Calculated properties

r2SCAN+rVV10//rev-vdW-DF2 run on SiCl4 adsorbed on Si-terminated TaSi2(10-12) precovered with 3.9 N(CH3)2 per nm², 1.53 nm² cell (remark: the same calculation in rev-vdW-DF2 missed its lab check on clean surfaces) finished: adsorption energy, with more negative values meaning stronger binding = -0.43 eV, change in E_ads with respect to the pristine surface (positive = less strongly bound) = -0.01 eV
r²SCAN run on amorphous In-Ga-Zn-O (In:Ga:Zn = 1:1:4), O atom (bonded to 1 Ga and 2 Zn; to 1 Ga and 3 Zn without the defect; 3.36 Å from the defect) at an O vacancy holding one H (charge -1; as H on metal; the missing O was bonded to 1 In and 3 Zn; nearest metals Zn at 1.7 Å, Zn at 1.9 Å, Zn at 2.0 Å, In at 2.4 Å and Zn at 3.6 Å) (remark: not checked against measurements; a learned potential made the glass; it may ionize in a larger cell; metals trap two of the electrons, and in HSE06 such forms are almost never as stable as charge +1; includes a lasting rearrangement of the glass; without the cell's charged background, about 0.2 eV higher per unit of positive charge; with the core hole its sign may differ) finished: initial-state contribution to the O 1s binding energy shift from the average over O atoms in the defect-free film = -0.53 eV, defect-induced initial-state shift in the O 1s binding energy of the same atom = -0.85 eV
DD-PBE0 on HSE06 geometries run on monoclinic O₂Zr, zirconium-site lanthanum, charge +2, spin 3/2, about C1 symmetry, nucleus: O with 3 Zr at 2.09 to 2.27 Å and 1 O at 2.31 Å, 8.04 Å from the atom with the most spin (remark: a lower, rearranged state exists) finished: isotropic part of the ¹⁷O hyperfine tensor = -16.8 MHz, anisotropic ¹⁷O hyperfine coupling constant b (A∥ = a + 2b) = -22.3 MHz, C_Q(¹⁷O) = -6.99 MHz, net spin within the atom's Voronoi cell = 0.424 electrons
r²SCAN run on GaAl3P4 in P-43m, Ba on Al's site, an ordered alloy finished: number of unpaired electrons per defect of charge 0 = 1, number of unpaired electrons per defect of charge -1 = 0.0
r²SCAN run on P diffusion in bulk Ru (remark: this method missed its lab check) finished: E_m of the substitutional P–Ru vacancy pair = 1.32 eV, migration barrier of the P interstitial or interstitialcy = 1.02 eV
HSE06 ΔSCF on r2SCAN geometries run on amorphous In-Zn-O with In:Zn = 5:1, nearest metal to an H on metal at an O vacancy holding one H (charge -1; with two electrons trapped on metals) (remark: not checked against measurements; a learned potential made the glass; without the cell's charged background, about 0.2 eV higher per unit of positive charge; most sites may ionize in a larger cell; some sites aren't minima in HSE06; most sites are probably less stable than at charge +1) finished: site-averaged In 3d CLS (11 In sites, site BE minus mean In BE in the defect-free film) = -0.07 eV, In 3d CLS (min. of 11 In sites, site BE minus average In BE in the defect-free film) = -0.66 eV, In 3d chemical shift with respect to the average In 3d binding energy in the defect-free film, highest of 11 sites where that atom is indium = 0.43 eV, In 3d core-level shift (CLS) from the mean In 3d binding energy of the defect-free film, averaged over the 7 sites with 4 O and 1 H nearest neighbours = 0.04 eV, In 3d core-level shift (CLS) from the mean In 3d binding energy of the defect-free film, averaged over the 3 sites with 5 O and 1 H nearest neighbours = -0.31 eV
rev-vdW-DF2 run on reaction Ti(N(CH3)2)3(NH2)(Cp)* → Ti(N(CH3)2)3(Cp)* + NH2* on N/Ti-terminated TiN(100) (remark: this method puts whole depositions too far uphill) finished: ΔE_rxn (species adsorbed separately) = 0.22 eV
r2SCAN+rVV10 run on otherwise hydrogen-terminated Si(110) surface, band of the bend of SiH bonded to three Si (4 modes per cell) beside the reacting site before the step Ge2H6(g) → GeH3* + GeH3* (at two bonded surface atoms (bare Ge and bare Ge)), 1.3 nm² supercell (remark: not checked against measurements) finished: I_IR per cell (E ⊥ surface) = 2.3 km/mol